r²SCAN gives In2AlGaSe4 (space group P1) (-0.8% biaxial strain in the (001) plane) an energy relative to the unstrained cell of 0.745 meV/atom and a mean in-plane stress, positive in tension of -0.469 GPa.

mBEEF gives tetragonal Co2YSiAs (space group No. 107) a volume of 14.8 Å³ per atom.

PET-MAD-S 1.6+D3(BJ) (machine-learned potential) gives tetragonal AlAgSiTe4 (space group No. 82) a bulk modulus of 34 GPa.

PET-MAD-S 1.6+D3(BJ) (machine-learned potential) predicts that orthorhombic LuYKF7 (space group No. 38) has a formation energy of -4.19 eV per atom.

PET-OMat-S (machine-learned potential) predicts that Hf2CrRh (space group P4/mmm) has an elastic constant C44 of 66.24 GPa, a Poisson's ratio (Hill average) of 0.322, a longitudinal speed of sound in a polycrystal of 4.356 km/s, a transverse speed of sound in a polycrystal of 2.232 km/s and an elastic Debye temperature of 289.8 K.

optB86b-vdW gives Mo2Al (space group Cmcm) a density of states within about 0.2 eV of the Fermi level of 0.576 states/eV per atom.

GGA-PBEsol predicts that InAl3P3Bi (space group P3m1) (at 1.5 GPa) has a lowest optical phonon at the zone centre (negative if imaginary) of 33.06 cm⁻¹.

DFT-LDA gives monoclinic VH4O2Br2 (space group No. 12) (remark: not the ground state) a net magnetic moment of 0.33 μB per atom.

r²SCAN gives zinc-blende MgSe (space group F-43m) (-1.5% biaxial strain in the (110) plane) a lowest optical phonon at the zone centre (negative if imaginary) of 278.4 cm⁻¹, a mean lattice thermal conductivity at 300 K of 26.76 W/(m K) and a mean lattice thermal conductivity at 300 K with a single isotope of each element of 29.50 W/(m K).

SevenNet-0 (machine-learned potential) predicts that Cs3AuO (space group Pm-3m) has a bulk modulus of 16 GPa.

GGA-PBEsol gives Cs2TaOCl5 (space group I4mm) (remark: without LO-TO splitting) a highest zone-center phonon frequency of 902 cm⁻¹.

r²SCAN predicts that rutile-type ZrO2 (space group P42/mnm) (remark: without LO-TO splitting) has a highest zone-center phonon frequency of 778 cm⁻¹. In experiments on ZrO2 (monoclinic, P21/c), the highest zone-centre phonon is 757 cm⁻¹ (highest Raman-active mode, Raman spectroscopy).